First-principles data

* trigonal Ca2BeAl2Si3 (P3m1, no. 156): r2SCAN formation energy -0.35 eV/atom
* tetragonal ScCu4P2 (P4_2/mnm, no. 136): r2SCAN formation energy -0.54 eV/atom
* monoclinic Nb2Se (C2/m, no. 12): r2SCAN formation energy -0.61 eV/atom
* rhombohedral Ba4Zn4Ge19 (R3c, no. 161): SCAN formation energy -0.32 eV/atom
* ZrSi (Fm-3m): r2SCAN formation energy -0.75 eV/atom [measured: ZrSi (phase not stated): formation enthalpy = -155 kJ/mol (298 K)]
* YFeNi4 (Cmmm): r2SCAN formation energy -0.28 eV/atom
* monoclinic Ba6Si2O (P2_1/c, no. 14): r2SCAN formation energy -0.86 eV/atom
* monoclinic Zn10Ti19O48 (C2, no. 5): HSE06 formation energy -2.69 eV/atom